First-principles data

rock-salt MnN
functional: HSEsol
cell spin magnetic moment: 63.18 Bohr magnetons
maximum local spin moment: 3.761 Bohr magnetons
measured: MnN (θ, tetragonally distorted rocksalt, I4/mmm): ordered moment = 3.3 μB (for Mn, 298 K, neutron powder diffraction)

Ba2CN2BrI (Cm), neutral V_I center, 28-atom supercell
functional: BEEF-vdW
cell spin magnetic moment: 1 Bohr magnetons
maximum local spin moment: 0.022 Bohr magnetons

CdAl2Te4 (P-42m), Ge substituting for Al, 1 in 8
functional: DFT-PBEsol
remark: doubtful
cell spin magnetic moment: 0.499 Bohr magnetons
maximum local spin moment: 0.063 Bohr magnetons

tausonite (SrTiO3), As_Ti center, 1 of 8 replaced
functional: DFT-PBEsol
remark: doubtful
cell spin magnetic moment: 0.258 Bohr magnetons
maximum local spin moment: 0.045 Bohr magnetons

Mg2ScTaO6 (R3), Zr substituting for Sc, 1 in 4
functional: DFT-PBEsol
cell spin magnetic moment: 1 Bohr magnetons
maximum local spin moment: 0.108 Bohr magnetons

YMnGeO5 (P-1), In substituting for Ge, 1 in 4
functional: SOGGA11
cell spin magnetic moment: 1 Bohr magnetons
maximum local spin moment: 3.518 Bohr magnetons

MnGeN2 (Pna2_1), Al_Ge center, 1 of 8 replaced
functional: DFT-PBEsol
remark: doubtful
cell spin magnetic moment: 0.046 Bohr magnetons
maximum local spin moment: 3.563 Bohr magnetons

YVO4 (C2/c), W substituting for Y, 1 in 4
functional: DFT-PBEsol
cell spin magnetic moment: 2.958 Bohr magnetons

Cs2NaMnH6 (P-3m1), neutral V_Na center, 60-atom supercell
functional: DFT (r2SCAN)
cell spin magnetic moment: 13 Bohr magnetons
maximum local spin moment: 2.173 Bohr magnetons

Cs4KCuO2Se (P4/mmm), Br_Se center, 1 of 4 replaced
functional: r2SCAN+D4
remark: doubtful: the moment doesn't fit the electron count, so bands are partly filled on this k-mesh
cell spin magnetic moment: 0.750 Bohr magnetons
maximum local spin moment: 0.006 Bohr magnetons

In5GaSe4S2 (P3m1), P_S center (site 2 of 2), 1 of 6 replaced
functional: r2SCAN+D3(BJ)
cell spin magnetic moment: 1 Bohr magnetons
maximum local spin moment: 0.320 Bohr magnetons

Na2BiInSe4 (P2/m), neutral V_Na center (site 2 of 2), 32-atom supercell
functional: hybrid DFT (HSE06)
remark: doubtful
cell spin magnetic moment: 0.249 Bohr magnetons
maximum local spin moment: 0.017 Bohr magnetons

beta-HCoO2, neutral V_Co center, 64-atom supercell
functional: hybrid DFT (HSE06)
cell spin magnetic moment: 3 Bohr magnetons

Hg3SeTe2 (P3m1), neutral Hg_Se center (site 2 of 2), 36-atom supercell
functional: M06-SX
remark: doubtful
cell spin magnetic moment: 0.000 Bohr magnetons

ZrTiPt2Si2 (P-4m2), Ga_Si center (site 2 of 2), 1 of 8 replaced
functional: DD-r2SCANH
remark: doubtful
cell spin magnetic moment: 0.250 Bohr magnetons
maximum local spin moment: 0.093 Bohr magnetons

Cd3Sn3WO12 (R3), neutral Cd_Sn center, 38-atom supercell
functional: DFT-PBEsol
cell spin magnetic moment: 0.006 Bohr magnetons
maximum local spin moment: 0.099 Bohr magnetons

KNa2LaCl6 (R3), Mg_Na center (site 1 of 2), 1 of 6 replaced
functional: TASK
cell spin magnetic moment: 0.937 Bohr magnetons
maximum local spin moment: 0.466 Bohr magnetons

BaCu3O4 (Cmmm), Li_Cu center (site 1 of 2), 8.33% Li doping
functional: DFT (r2SCAN)
cell spin magnetic moment: 4 Bohr magnetons
maximum local spin moment: 0.538 Bohr magnetons

Cd4HgSe2Te3 (Cm), As_Te center (site 2 of 3), 1 of 9 replaced
functional: CAM-B3LYP
remark: doubtful
cell spin magnetic moment: 0.000 Bohr magnetons
maximum local spin moment: 0.000 Bohr magnetons

ZnAl2GeN4 (I-42m), Bi_Zn center, 1 of 5 replaced
functional: OFR2
remark: doubtful
cell spin magnetic moment: 0.333 Bohr magnetons
maximum local spin moment: 0.052 Bohr magnetons

ZrSiO4 (I41/amd), Cr substituting for Zr, 1 in 6
functional: DFT (LDA)
cell spin magnetic moment: 2 Bohr magnetons
maximum local spin moment: 1.980 Bohr magnetons

Sc2ZnO4 (Fd-3m), Pb substituting for Sc, 1 in 8
functional: hybrid DFT (HSE06)
remark: doubtful
cell spin magnetic moment: 0.000 Bohr magnetons
maximum local spin moment: 0.000 Bohr magnetons

Cs2AuH5 (I4mm), Ba substituting for Cs, 1 in 8
functional: DFT-PBEsol
remark: doubtful: the moment doesn't fit the electron count, so bands are partly filled on this k-mesh
cell spin magnetic moment: 0.550 Bohr magnetons
maximum local spin moment: 0.029 Bohr magnetons

Rb6Ag3Cr3Se2Cl16 (P1), near configuration
functional: DFT (r2SCAN)
remark: doubtful
cell spin magnetic moment: 9 Bohr magnetons
E(pair) − E(isolated defects): -1.364 eV